Computed values

Q: What does HLE17 give for monoclinic BiGaO3 (space group Cm)?
A: The hole effective mass (harmonic mean over directions) is 1.352 m0.

Task: estimate the DFT (LDA) result for cubic BaSrNiMoO6 (space group F-43m).
Answer: hole effective mass (harmonic mean over directions) 0.698 m0 and maximum spin magnetic moment on a single atom 1.566 μB

Task: estimate the SevenNet-l3i5 (machine-learned potential) result for a Co-for-Au substitution in tetragonal Nb3Au2 (space group I4/mmm) (1 in 10).
Answer: substitution energy E_sub 0.51 eV

Q: What does DFT-r2SCAN give for tetragonal Ba2FeO2F2 (space group I4/mmm)?
A: The magnetic moment per atom is 0.54 Bohr magnetons per atom.

Task: estimate the DFT-HSE06 result for the (110) surface of Mg3IrCu (space group Cmcm) (8.6 Å film).
Answer: calculated band gap 0.00 eV

Q: What does LC-ωPBE give for a Co-for-Ag substitution in 2H delafossite AgAlO2 (1 in 8)?
A: The calculated widest band gap in the vicinity of the Fermi level is 7.094 eV, the calculated occupied-unoccupied gap is 7.094 eV, the total magnetic moment per cell is 2 μB and the maximum spin magnetic moment on a single atom is 2.006 μB.
When undoped AgAlO2 (β, cristobalite type) is measured, the band gap is 2.83 eV.

Q: What does EAM (force field) give for Fe4Co3PtNi2 (space group P4mm)?
A: The Hill shear modulus is 62.63 GPa, the VRH-averaged elastic modulus E is 168.6 GPa, the C11 is 212.1 GPa, the C12 is 172.5 GPa, the C13 is 164.6 GPa and the C33 is 211.6 GPa.

Task: estimate the DFT-PBEsol result for rhombohedral Cr2HfVN4 (space group R3m) (remark: doubtful).
Answer: formation enthalpy -0.96 eV atom⁻¹

Q: What does DFT-PBEsol give for a Co-for-Cu substitution in monoclinic AgCu4 (space group C2/m) (1 in 24)?
A: The near-Fermi-level density of states (DOS, window half-width ≈ 0.4 eV) is 0.367 states/eV per atom, the spin polarization near the Fermi level is -20.19 %, the total magnetic moment per cell is 1.297 μB and the maximum spin magnetic moment on a single atom is 1.364 μB.

Q: What does DFT-PBEsol give for a Bi-for-La substitution in a sheet of LaFI2 (1 in 9)?
A: The calculated widest band gap in the vicinity of the Fermi level is 2.734 eV and the calculated occupied-unoccupied gap is 2.734 eV.

Q: What does MACE-MPA-0 (machine-learned potential) give for triclinic In4Hf3O12 (space group P1)?
A: The bulk modulus K is 178 GPa.

Task: estimate the N12 result for orthorhombic Hf2Au8Zn(001) (space group Immm) (12.7 Å film).
Answer: electron work function 3.97 eV